The (11-2) surface of monoclinic TaV5C4 (tantalum vanadium carbide) [C2/m] was studied in r2SCAN meta-GGA, where its vacuum work function equals 4.1 eV. monoclinic Mn-Fe-Ga compound Mn2Fe3Ga3 [C2/m] was studied in r2SCAN meta-GGA, where its ρ_calc equals 7.71 g/cm^3, its energy relative to competing phases equals 147 meV/atom, its crystal binding energy relative to isolated atoms equals 3.66 eV atom⁻¹ and its electronic density of states at the Fermi level N(EF) equals 0.58 per eV per atom. Within r2SCAN meta-GGA, tetragonal Li4TaO4 (lithium tantalum oxide) [I4/m] is found to have a cell volume per atom of 11 Å^3/atom. orthorhombic ZrMo3B2C2 [Amm2] was studied in r2SCAN meta-GGA, where its modulus of elasticity in shear equals 185 GPa and its modulus of elasticity in tension equals 457 GPa. The (211) surface of FeCo4Ni4 [I4/mmm] was studied in r2SCAN meta-GGA, where its surface energy σ equals 2.6 J/m2. triclinic AgMnF6 (silver manganese fluoride) [P-1] was studied in G0W0@HSE06, where its minimum spin-conserving direct band gap (HSE06+G0W0) equals 4.25 eV, its spin splitting of the conduction band edge (HSE06+G0W0) equals 2.30 eV, its QP energy gap Eg from HSE06-based G0W0 equals 4.18 eV and its valence band edge spin splitting (HSE06+G0W0) equals 0.22 eV. franklinite (ZnFe2O4) was studied in r²SCAN+U, where its net spin moment equals 0.0 Bohr magnetons per atom. trigonal Sc2C (scandium carbide) [P-3m1] was studied in r2SCAN meta-GGA, where its ρ_calc equals 3.13 g/cm^3, its energy relative to competing phases equals 26 meV/atom, its crystal binding energy relative to isolated atoms equals 5.77 eV atom⁻¹ and its electronic density of states at the Fermi level N(EF) equals 0.44 per eV per atom.